Calculated properties

CoCrTi2 (Fm-3m, cubic) was studied in GGA-PBEsol, where its E_f equals -0.2 eV atom⁻¹. V4In2CN (P-3m1) was studied in r²SCAN, where its E_f equals -0.6 eV atom⁻¹. Within OFR2, AlAgCu3Ti (Amm2, orthorhombic) (remark: doubtful: it includes the strain energy of another functional's geometry) is found to have an E_f of -0.1 eV atom⁻¹. Within TM, Cr3NAs (I4/mcm, tetragonal) (remark: doubtful: it includes the strain energy of another functional's geometry) is found to have an E_f of -0.3 eV atom⁻¹. Ni6Cu7Al (Amm2) was studied in BEEF-vdW (remark: doubtful: it includes the strain energy of another functional's geometry), where its E_f equals 0.0 eV atom⁻¹. Within PET-OMAD-S (machine-learned potential), VW2Si6 (C222) is found to have an E_f of -0.5 eV atom⁻¹. Pb6PtNiSrBa (Amm2, orthorhombic) was studied in HSE, where its E_f equals -0.4 eV atom⁻¹. PtMoSnSe6 (Cm, monoclinic) was studied in r2SCAN+rVV10, where its E_f equals -0.4 eV atom⁻¹. Within r2SCAN+D3(BJ)-ATM+SOC, Al6Cu5Rh (Cmmm, orthorhombic) is found to have an E_f of -0.4 eV atom⁻¹. Within LDA, titanium aluminide (TiAl) (Pmma, orthorhombic) (remark: doubtful: it includes the strain energy of another functional's geometry) is found to have an E_f of -0.3 eV atom⁻¹. Experiment gives TiAl (P4/mmm) a formation enthalpy of -75 kJ/mol (298 K). Within PET-OMAD-S (machine-learned potential), BiHf2Sc2As (Imma, orthorhombic) is found to have an E_f of -0.7 eV atom⁻¹. sodium aurate (NaAuO2) (Cmcm, orthorhombic) was studied in GGA-PBEsol, where its E_f equals -0.8 eV atom⁻¹. Hf5Ru4In (P4/mmm) was studied in PET-OMat-S (machine-learned potential), where its E_f equals -0.6 eV atom⁻¹. GaAl2Li3O6 (C2/m, monoclinic) was studied in r²SCAN (remark: doubtful: it includes the strain energy of another functional's geometry), where its E_f equals -2.7 eV atom⁻¹. Sr10TeSSe8 (Cmmm, orthorhombic) was studied in HSE, where its E_f equals -2.2 eV atom⁻¹. Within r2SCAN+D3(BJ), MgCuAs (P3m1) is found to have an E_f of -0.4 eV atom⁻¹.